Simulation summary

According to r2SCAN+rVV10, GdHg2 in P6/mmm has a mass density of 13.12 g/cc, an energy above the lowest-energy combination of other phases of -38 meV atom⁻¹, an E_coh of 2.46 eV atom⁻¹ and a DOS at E_F of 0.53 per eV per atom. According to r2SCAN+rVV10, Cl7FeNi2 in P1, triclinic has a mass density of 3.36 g/cc, an energy above the lowest-energy combination of other phases of 32 meV atom⁻¹ and an E_coh of 3.50 eV atom⁻¹. At the r2SCAN+U level, Ca2CrMnO6 in C2/m, monoclinic shows a mass density of 4.52 g/cc. At the r2SCAN+rVV10 level, CuF6Pb2 in P21/c, monoclinic shows a mass density of 8.02 g/cc, an energy above the lowest-energy combination of other phases of -23 meV atom⁻¹ and an E_coh of 4.11 eV atom⁻¹. At the r2SCAN level, lithium telluride (Li2Te) in Pnma, orthorhombic shows a mass density of 3.64 g/cc and an E_coh of 2.95 eV atom⁻¹. Measurements on Li2Te (Fm-3m) find a cohesive energy of 2.97 eV per atom (heats of formation). Measurements on Li2Te (fluorite, Fm-3m) find a density of 3.39 g/cm³ (X-ray). According to r2SCAN+U+rVV10, chromium(II) fluoride (CrF2) in Pbcn, orthorhombic has a mass density of 4.00 g/cc and an energy above the lowest-energy combination of other phases of 27 meV atom⁻¹. Measurements on CrF2 (monoclinic, P21/c) find a density of 3.79 g/cm³. At the r2SCAN+rVV10 level, ruthenium dioxide (RuO2) in P21/m, monoclinic (no spin) shows a mass density of 6.66 g/cc, an E_coh of 5.14 eV atom⁻¹ and a DOS at E_F of 0.012 per eV per atom. Measurements on RuO2 (P42/mnm) find a density of 7 g/cm³ and a cohesive energy of 5.02 eV per atom (heats of formation). According to r2SCAN+rVV10, NaO3 in Imm2 has a mass density of 2.32 g/cc, an energy above the lowest-energy combination of other phases of 29 meV atom⁻¹ and an E_coh of 3.08 eV atom⁻¹. At the PBEsol level, AgO4Pd3 in Pm-3n, cubic shows a mass density of 8.79 g/cc and a DOS at E_F of 0.84 per eV per atom. At the r2SCAN+U level, Li2NiO4Ti in I4/mmm, tetragonal (no spin) shows a mass density of 4.63 g/cc and a DOS at E_F of 0.221 per eV per atom. At the PBE level, Cu3F6O6Sb4 in I23, cubic shows a mass density of 5.24 g/cc, an energy above the lowest-energy combination of other phases of 93 meV atom⁻¹, an E_coh of 3.90 eV atom⁻¹ and a DOS at E_F of 0.02 per eV per atom. According to r2SCAN+U, MnO3Pr in Pnma, orthorhombic has a mass density of 6.63 g/cc, an energy above the lowest-energy combination of other phases of -59 meV atom⁻¹ and a DOS at E_F of 0.03 per eV per atom.